DFT results

DFT-r2SCAN gives an O atom (bonded to 1 In and 2 Ga at 1.83 to 2.17 Å) in amorphous In-Ga-Zn oxide (In:Ga:Zn = 1:3:2) (defect-free, quenched sample 6) (remark: such values missed their lab check; a learned potential made the glass) a quadrupole coupling C_Q of ¹⁷O of 4.53 MHz and a field-gradient asymmetry η of 0.58.
r2SCAN+rVV10 gives the etch step (*Ge)2(*GeH)Ge(OH) + HF(g) + H2O(g) → (*Ge)(*GeH)GeF(OH) + *GeH + H2O(g) (HF breaking the Ge-Ge back bond, with H2O as the proton's relay) on Ge(100)-(2×1), with one OH and one H on each dimer, and every OH on the same side of the row (at the Ge that starts bonded to O at 1.80, Ge at 2.44, Ge at 2.45 and Ge at 2.52 Å, whose 2.44 Å bond breaks, 1.28 nm² cell) a change in the cell's outward dipole (at the transition state, from the surface before the step) of 0.03 e Å, a Hirshfeld charge of the reacting F atom (at the transition state) of -0.21 e, a Hirshfeld charge of the reacting O atom (at the transition state) of -0.13 e and a change in the cell's outward dipole (after the step, with any gaseous product gone, from the surface before the step) of -0.23 e Å.
DFT-HSE06 predicts that Si on Hf's site next to Si on Hf's site in monoclinic HfO2 [P21/c] (in its lowest form at each charge) (remark: not checked against measurements) has a relaxation volume (charge 0) of -2.9 Å³, a slope of the formation energy with tensile biaxial strain in the (001) plane (charge 0) of 169 meV/% and a slope of the formation energy with tensile strain under uniaxial stress along [100] (charge 0) of -27 meV/%.
harmonic transition-state theory on rev-vdW-DF2 gives the reaction Mo(N(CH3)2)4* → Mo(N(CH3)2)3* + N(CH3)2* on Mo(321) precovered with 5.4 Si per nm² (cell cross-section 1.67 nm^2) (remark: this method missed its lab check on clean surfaces' barriers; the barrier may be too high, as the path starts above the reactants' lowest state; only an estimate, as no saddle converged; may be too fast, as any rise to the separated fragments isn't counted) a log10 of the forward rate constant in s⁻¹ (200 °C) of 5.4, a log10 of the forward rate constant in s⁻¹ (300 °C) of 6.8, a log10 of the forward rate constant in s⁻¹ (400 °C) of 7.8 and a log10 of the reaction probability per collision from the gas (300 °C) of -1.1.